- C₁₁H₁₄ClNO₂ [P2₁]: r2SCAN+rVV10 number of electrons in occupied 2p states per C atom 2.8, occupied C 2p band centre relative to the VBM -4.67 eV, number of electrons in occupied 1s states per H atom 0.7, occupied H 1s band centre relative to the VBM -5.35 eV, number of electrons in occupied 2p states per O atom 4.7, occupied O 2p band centre relative to the VBM -3.23 eV
- ScZrRuRh [P4mm]: r2SCAN number of electrons in occupied 4d states per Rh atom 8.4, centre of gravity of the occupied Rh 4d states with respect to the Fermi energy -3.09 eV
- Gd₄TiO₄Se₄ [C2/m]: r2SCAN number of electrons in occupied 2p states per O atom 4.8, occupied O 2p band centre relative to the VBM -3.72 eV, number of electrons in occupied 4p states per Se atom 4.7, occupied Se 4p band centre relative to the VBM -1.71 eV
- Rh₂InSi [Pmmn]: r2SCAN number of electrons in occupied 4d states per Rh atom 8.4, centre of gravity of the occupied Rh 4d states with respect to the Fermi energy -2.75 eV, number of electrons in occupied 5s states per In atom 1.2, centre of gravity of the occupied In 5s states with respect to the Fermi energy -5.54 eV, number of electrons in occupied 5p states per In atom 1.9, centre of gravity of the occupied In 5p states with respect to the Fermi energy -3.14 eV
- ScZr₂B₆ [P6/mmm]: r2SCAN number of electrons in occupied 3d states per Sc atom 1.9, centre of gravity of the occupied Sc 3d states with respect to the Fermi energy -2.59 eV, number of electrons in occupied 4d states per Zr atom 2.9, centre of gravity of the occupied Zr 4d states with respect to the Fermi energy -3.04 eV, number of electrons in occupied 2p states per B atom 2.5, centre of gravity of the occupied B 2p states with respect to the Fermi energy -3.97 eV
- Eu₂O₂(CN₂) [P-3m1]: r2SCAN number of electrons in occupied 2p states per O atom 4.8, centre of gravity of the occupied O 2p states with respect to the Fermi energy -2.44 eV, number of electrons in occupied 2p states per N atom 3.9, centre of gravity of the occupied N 2p states with respect to the Fermi energy -3.39 eV
- BaZn4Sn3 [P4/mmm]: r2SCAN number of electrons in occupied 5p states per Sn atom 3.8, centre of gravity of the occupied Sn 5p states with respect to the Fermi energy -2.77 eV
- K₂TiSnCl₈ [P2/m]: r2SCAN+rVV10 number of electrons in occupied 3p states per Cl atom 5.5, occupied Cl 3p band centre relative to the VBM -2.96 eV
- SrAgIn₅ [P4/mmm]: r2SCAN number of electrons in occupied 4d states per Ag atom 9.7, centre of gravity of the occupied Ag 4d states with respect to the Fermi energy -5.60 eV, number of electrons in occupied 5s states per In atom 1.3, centre of gravity of the occupied In 5s states with respect to the Fermi energy -5.22 eV, number of electrons in occupied 5p states per In atom 2.1, centre of gravity of the occupied In 5p states with respect to the Fermi energy -2.82 eV
- Sr3Al2MoO9 [P-3m1]: r2SCAN number of electrons in occupied 3p states per Al atom 0.7, occupied Al 3p band centre relative to the VBM -4.28 eV, number of electrons in occupied 4d states per Mo atom 3.4, occupied Mo 4d band centre relative to the VBM -5.26 eV, number of electrons in occupied 2p states per O atom 5.1, occupied O 2p band centre relative to the VBM -2.78 eV
- LiPO₂F₂ [C2/c]: r2SCAN number of electrons in occupied 3p states per P atom 1.0, occupied P 3p band centre relative to the VBM -4.64 eV, number of electrons in occupied 2p states per O atom 5.1, occupied O 2p band centre relative to the VBM -1.79 eV, number of electrons in occupied 2p states per F atom 5.5, occupied F 2p band centre relative to the VBM -4.40 eV
- CuMnSnS₄ [Imma]: r2SCAN number of electrons in occupied 3d states per Cu atom 9.7, centre of gravity of the occupied Cu 3d states with respect to the Fermi energy -2.22 eV, number of electrons in occupied 3d states per Mn atom 5.2, centre of gravity of the occupied Mn 3d states with respect to the Fermi energy -3.54 eV, number of electrons in occupied 5s states per Sn atom 1.2, centre of gravity of the occupied Sn 5s states with respect to the Fermi energy -8.86 eV
- La₄Zn₇Ge₆ [C2/m]: r2SCAN number of electrons in occupied 5d states per La atom 2.4, centre of gravity of the occupied La 5d states with respect to the Fermi energy -2.61 eV, number of electrons in occupied 4f states per La atom 0.2, centre of gravity of the occupied La 4f states with respect to the Fermi energy -1.77 eV, number of electrons in occupied 3d states per Zn atom 9.9, centre of gravity of the occupied Zn 3d states with respect to the Fermi energy -7.66 eV
- TaCo₃Ga₂ [P-3m1]: r2SCAN number of electrons in occupied 5d states per Ta atom 4.1, centre of gravity of the occupied Ta 5d states with respect to the Fermi energy -3.22 eV, number of electrons in occupied 3d states per Co atom 7.9, centre of gravity of the occupied Co 3d states with respect to the Fermi energy -2.05 eV, number of electrons in occupied 4s states per Ga atom 1.1, centre of gravity of the occupied Ga 4s states with respect to the Fermi energy -7.66 eV
- Ca₂PdPt₂ [Immm]: r2SCAN number of electrons in occupied 4d states per Pd atom 9.5, centre of gravity of the occupied Pd 4d states with respect to the Fermi energy -2.72 eV, number of electrons in occupied 5d states per Pt atom 9.3, centre of gravity of the occupied Pt 5d states with respect to the Fermi energy -3.01 eV
- C₂H₅Cd₂N₅O₈S₂ [P-1]: r2SCAN+rVV10 number of electrons in occupied 4d states per Cd atom 10, occupied Cd 4d band centre relative to the VBM -7.60 eV, number of electrons in occupied 2p states per C atom 1.9, occupied C 2p band centre relative to the VBM -7.01 eV, number of electrons in occupied 2p states per O atom 5.0, occupied O 2p band centre relative to the VBM -4.48 eV
- Mg₃CoPt₁₂ [P4/mmm]: r2SCAN number of electrons in occupied 3d states per Co atom 7.5, centre of gravity of the occupied Co 3d states with respect to the Fermi energy -2.95 eV, number of electrons in occupied 5d states per Pt atom 9.0, centre of gravity of the occupied Pt 5d states with respect to the Fermi energy -3.42 eV
- PbMgOsO₆ [P312]: r2SCAN number of electrons in occupied 6s states per Pb atom 1.7, centre of gravity of the occupied Pb 6s states with respect to the Fermi energy -5.99 eV, number of electrons in occupied 6p states per Pb atom 0.8, centre of gravity of the occupied Pb 6p states with respect to the Fermi energy -4.43 eV, number of electrons in occupied 5d states per Os atom 4.7, centre of gravity of the occupied Os 5d states with respect to the Fermi energy -6.67 eV
- Sr₂Rh₃IrGe₄ [P-4m2]: r2SCAN number of electrons in occupied 4p states per Ge atom 3.0, centre of gravity of the occupied Ge 4p states with respect to the Fermi energy -3.63 eV
- Sc₂FeCoGa₄ [Pm]: r2SCAN number of electrons in occupied 4s states per Ga atom 1.1, centre of gravity of the occupied Ga 4s states with respect to the Fermi energy -6.79 eV, number of electrons in occupied 4p states per Ga atom 2.5, centre of gravity of the occupied Ga 4p states with respect to the Fermi energy -3.11 eV
- Sr₄CuRh₂O₉ [C2]: r2SCAN+U number of electrons in occupied 3d states per Cu atom 9.3, centre of gravity of the occupied Cu 3d states with respect to the Fermi energy -4.19 eV, number of electrons in occupied 4d states per Rh atom 7.0, centre of gravity of the occupied Rh 4d states with respect to the Fermi energy -3.67 eV, number of electrons in occupied 2p states per O atom 5.1, centre of gravity of the occupied O 2p states with respect to the Fermi energy -3.26 eV
- Y₃ReB₇ [Cmcm]: r2SCAN number of electrons in occupied 4d states per Y atom 2.0, centre of gravity of the occupied Y 4d states with respect to the Fermi energy -2.97 eV, number of electrons in occupied 5d states per Re atom 5.7, centre of gravity of the occupied Re 5d states with respect to the Fermi energy -2.85 eV, number of electrons in occupied 2p states per B atom 2.5, centre of gravity of the occupied B 2p states with respect to the Fermi energy -3.67 eV
- KFe(CO3)2 [R-3]: r2SCAN+U number of electrons in occupied 3p states per K atom 6.0, occupied K 3p band centre relative to the VBM -11.16 eV, number of electrons in occupied 3d states per Fe atom 5.6, occupied Fe 3d band centre relative to the VBM -5.93 eV, number of electrons in occupied 2p states per C atom 1.4, occupied C 2p band centre relative to the VBM -6.14 eV
- AuSn₂Sb₂ [Pbam]: r2SCAN+rVV10 number of electrons in occupied 5d states per Au atom 9.6, centre of gravity of the occupied Au 5d states with respect to the Fermi energy -5.09 eV, number of electrons in occupied 5s states per Sn atom 1.7, centre of gravity of the occupied Sn 5s states with respect to the Fermi energy -6.74 eV, number of electrons in occupied 5p states per Sn atom 2.3, centre of gravity of the occupied Sn 5p states with respect to the Fermi energy -3.52 eV